Crystal	Symmetry	Case	Functional	Remark	Result
amorphous indium gallium zinc oxide with an atomic ratio of In:Ga:Zn = 1:4:1	-	Ga atom (with a share of the trapped electrons; neighbours O at 1.89, 1.89 and 1.99 Å; nearest metal Ga at 2.43 Å; 1.57 Å from the defect) at an O vacancy (charge 0; the missing O was bonded to 3 Ga; nearest metals Ga at 1.5 Å, Ga at 1.6 Å, Ga at 2.6 Å, Ga at 3.5 Å and Zn at 3.5 Å)	HSE06 ΔSCF on r2SCAN geometries	not checked against measurements; a learned potential made the glass	ΔEB(Ga 2p) with respect to the pristine-film Ga average -0.16 eV
the reaction CH3N* → CH3* + N* on Mo/Si-terminated tetragonal MoSi2(110)	-	-	r2SCAN+rVV10//rev-vdW-DF2	not checked against measurements	reaction energy with each species adsorbed separately -0.11 eV
*Al(CH2CHCH2)I → *Al(CH2CHCH2) + *I on NiAl(100) (Al-terminated)	-	-	RPBE//rev-vdW-DF2	this method puts whole depositions too far uphill	reaction energy with each species adsorbed separately -0.24 eV
adsorbed Mn monomer on Rh(111) stretched biaxially by 3%	-	-	RPBE	the same calculation in r2SCAN+rVV10 missed its lab check on metal adatoms	adsorption energy referenced to the isolated gas-phase atom (negative if bound) -3.132 eV
amorphous indium gallium oxide with an atomic In:Ga ratio of 1:1	-	In atom (bonded to 4 O; 3.81 Å from the defect) at an O vacancy holding two H (charge 0; as two H on metals; the missing O was bonded to 2 In and 2 Ga; nearest metals Ga at 2.2 Å, Ga at 2.2 Å, In at 2.3 Å, In at 2.8 Å and In at 3.4 Å)	r2SCAN meta-GGA	such values missed their lab check, which had only other elements; a learned potential made the glass; the sign means little, as η is near 1	quadrupole coupling constant C_Q of ¹¹⁵In 231 MHz; quadrupolar asymmetry 0.91
amorphous indium gallium oxide with an atomic In:Ga ratio of 3:1	-	O atom (bonded to 4 In; 3.31 Å from the defect) at interstitial H (charge -1; as a hydroxyl; nearest metals Ga at 2.3 Å, Ga at 2.4 Å, In at 2.8 Å, In at 3.0 Å and In at 3.1 Å)	r2SCAN meta-GGA	not checked against measurements; a learned potential made the glass; it may ionize in a larger cell; metals trap two of the electrons, and in HSE06 such forms are almost never as stable as charge +1; without the cell's charged background, about 0.2 eV higher per unit of positive charge; with the core hole its sign may differ	O 1s binding energy shift without final-state effects, relative to the O average in the defect-free film 0.26 eV; initial-state O 1s core-level binding energy shift relative to the same atom in the defect-free structure 0.10 eV
otherwise H-covered Si(110)	-	band of the Si-H stretch of SiH bonded to three Si (the higher in wavenumber of 2 such; one mode per cell) at the reacting site after the step H2O(g) → OH* + H* (at two bonded surface atoms (bare Si and bare Si)), 1.3 nm² cell	DFT (PBEsol)	not checked against measurements; the product may have lower forms; rough, from few k-points	IIR per cell (in-plane, x + y) 72 km/mol
subsurface interstitial Cl under the N-terminated ε-TaN(10-11) surface	-	1.2 × 10¹⁴ Cl atoms/cm², most stable position in the 2.15–4.3 Å depth range	rev-vdW-DF2	metastable, as a structure with a displaced host atom lies lower	maximum host-atom displacement 0.36 Å; deformation energy E_def of the host lattice 3.20 eV
second transition state in the aqueous oxidation of the Si-H bond of SiH(NH2)2-H (a cluster model of hydrogen-rich nitride or polysilazane) by HO2⁻	-	3 further explicit waters, etchant at 1 mol/L, multistep oxidation; at this point: H transfer	B3LYP-D4/C-PCM	-	Si–H(leaving group) distance 1.503 Å; magnitude of the imaginary vibrational frequency 521 cm-1
tungsten	Pm-3n, #223	Ni interstitial migration	r2SCAN meta-GGA	not checked against measurements	transition-state solution energy of Ni, highest saddle, vs. elemental bulk Ni 5.46 eV
interstitial hydrogen in amorphous indium germanium oxide (In:Ge = 5:1)	-	EF = E_CBM, μ = ½E(H2)	HSE06 hybrid DFT	a learned potential made the glass; not checked against measurements	standard deviation across samples of the minimum formation energy over all sites, charge +1 0.26 eV; standard deviation across samples of the formation energy at the most stable site in charge state -1 (hydride only for charge -1) 0.18 eV
amorphous indium zinc oxide with an atomic In:Zn ratio of 2:1	-	In atom (bonded to 5 O and 1 H; to 5 O without the defect; 2.07 Å from the defect) at interstitial H (charge -1; as H on metal; nearest metals Zn at 1.7 Å, In at 2.1 Å, In at 3.0 Å, Zn at 3.3 Å and In at 3.9 Å)	r2SCAN meta-GGA	such values missed their lab check, which had only other elements; a learned potential made the glass; usually not the lowest form at this charge	quadrupole coupling constant C_Q of ¹¹⁵In 113 MHz; quadrupolar asymmetry 0.22
the gas-phase reaction ZrCl3(NHiPr) → ZrCl3(NH2) + propene	-	-	ωB97M-V//PBE0-D3(BJ)	not checked against measurements	ΔrG (298 K, 1 bar) 20 kJ/mol; ΔrG (500 K, 1 bar) -21 kJ/mol
amorphous-phase InGaZnO4	-	O atom (bonded to 3 In; 2.93 Å from the defect) at an O vacancy with one H 4.0 Å away (charge -1; as H on metal; the missing O was bonded to 1 In, 1 Ga and 1 Zn; the metals nearest to the vacant site are Ga at 1.4 Å, In at 1.7 Å, Zn at 2.2 Å, Zn at 3.3 Å and In at 3.5 Å)	LAK on r2SCAN geometries	such values missed their lab check; a learned potential made the glass; metals trap two of the electrons, and in HSE06 such forms are almost never as stable as charge +1	nuclear quadrupole coupling constant C_Q of ¹⁷O 6.08 MHz
rutile tin dioxide	P42/mnm, #136	Sc-on-Sn substitution, charge +1, spin 1, about C2v symmetry, nucleus: Sn with 6 O at 2.00 to 2.18 Å, 2.18 Å from the atom with the most spin, mean of 2 alike	PBEsol on HSE06 geometries	not a gapped ground state in this method; the isotropic part lacks core polarization	¹¹⁹Sn isotropic hyperfine parameter 78.9 MHz; anisotropic ¹¹⁹Sn hyperfine coupling constant b (A∥ = a + 2b) 1.68 MHz
amorphous indium zinc oxide with an atomic In:Zn ratio of 1:1	-	Zn atom (bonded to 4 O; 3.50 Å from the defect) at an O vacancy (charge 0; the missing O was bonded to 1 In and 2 Zn; nearest metals In at 1.2 Å, Zn at 1.8 Å, Zn at 1.8 Å, In at 3.4 Å and Zn at 3.5 Å)	HSE06 on r2SCAN geometries	such values missed their lab check; a learned potential made the glass	electric quadrupole interaction constant C_Q(⁶⁷Zn) -9.0 MHz
monoclinic zirconia	-	Pb-on-Zr substitution, q = -1, S = 1/2, approximately C1 symmetry	HSE06 hybrid DFT	this charge is never the stable one	net spin magnetization summed over all O sites 0.61 electrons; net spin magnetization summed over all Pb sites 0.34 electrons; net spin magnetization summed over all Zr sites 0.05 electrons
N replacing O near the interface of an amorphous Al2O3 layer on amorphous InGa3Zn2O8	-	a-Al2O3 side, 1.8 Å from interface 1, local coordination 2 Al + 1 Ga	r2SCAN meta-GGA	one site in one model; includes a wider rearrangement of the stack; the same calculation in HSE06 missed its lab check	effective U for charge state +1 -0.02 eV
hafnium oxide	Pca21, #29	H interstitial defect paired with a La-on-Hf substitution, charge +1, spin 1/2, about C1 symmetry, nucleus: Hf with 7 O at 2.02 to 2.29 Å, 2.09 Å from the atom with the most spin	PBEsol on HSE06 geometries	a lower, rearranged state exists; the electron may be partly the host's own; the isotropic part lacks core polarization	¹⁷⁷Hf Fermi contact hyperfine interaction -16.9 MHz; dipolar ¹⁷⁷Hf hyperfine coupling constant T (A∥ = a_iso + 2T) -0.80 MHz
reaction Pt(acac)2(g) + 8 O2(g) → Pt(s) + 10 CO2(g) + 7 H2(g)	-	acac: acetylacetonate	ωB97M-V with measured sublimation enthalpies	this method missed its lab check	ΔHr at 298 K -33.60 eV
dimolybdenum carbide	Pbcn, #60	Pd diffusion via vacancies, replacing molybdenum, paired with a molybdenum vacancy, axes a < c < b, rich limits from the pure elements or spontaneous vacancy formation, competing compounds not considered	PBEsol on r2SCAN geometries	the same calculation in r2SCAN missed its lab check; diffusion in real samples may be far faster	Mo-rich activation energy for diffusion via equilibrium vacancies 5.45 eV; C-rich activation energy for diffusion via equilibrium vacancies 5.14 eV
amorphous indium gallium oxide with an atomic In:Ga ratio of 2:1	-	In atom (bonded to 4 O; to 5 O without the defect; 2.23 Å from the defect) at an O vacancy with one H 4.3 Å away (charge -1; as H on metal; the missing O was bonded to 2 In and 1 Ga; the metals nearest to the vacant site are In at 1.8 Å, In at 2.0 Å, In at 2.2 Å, In at 2.3 Å and In at 3.8 Å)	r2SCAN meta-GGA	not checked against measurements; a learned potential made the glass; it may ionize in a larger cell; metals trap two of the electrons, and in HSE06 such forms are almost never as stable as charge +1; without the cell's charged background, about 0.2 eV higher per unit of positive charge; with the core hole its sign may differ	In 1s binding energy shift without final-state effects, relative to the In average in the defect-free film 0.29 eV; initial-state In 1s core-level binding energy shift relative to the same atom in the defect-free structure 0.25 eV
titanium disilicide	Cmcm, #63	Li diffusion via vacancies, replacing silicon, paired with a silicon vacancy, with a < c < b	RPBE on r2SCAN geometries	the same calculation in r2SCAN missed its lab check	activation energy of diffusion at a fixed vacancy concentration 0.90 eV
fragmentation of surface-bound Si3H8 into SiH3SiH2 and SiH3 adsorbates on Si-terminated CoSi2(111) after preadsorption of 9.0 × 10¹⁴ Cl atoms/cm²	-	1.12 nm² of surface per periodic cell	r2SCAN+rVV10//rev-vdW-DF2	not checked against measurements; the surface itself rearranges; the layer rearranges into a higher form than its reference, and a lower one may exist; an adsorbed state may be short-lived; may include a further rebuilding of the surface	reaction energy with each species adsorbed separately 0.61 eV